Computed values

At the r2SCAN+rVV10 level, a surface O atom (bonded to Ti, and to Hf of the adsorbate; accepting an H bond from O; 0.1 Å above the adsorbate-free surface's top heavy atom) beside reacted Hf(NMe2)4 (turned into C8H25HfN4 (with H from the slab, on O and Ti)) on hydroxyl-covered anatase TiO$_{2}$(001) with a terminal OH density of 4.7 × 10¹⁴ cm⁻² (adsorbed at an areal density of 0.78/nm²) (remark: the real surface's full reconstruction is left out; other products may be lower) shows an O–Ti bond length of 1.76 Å, an interatomic distance of the O-Hf bond (substrate to adsorbate) of 2.23 Å and a H···A hydrogen-bond length (accepted from O) of 1.66 Å.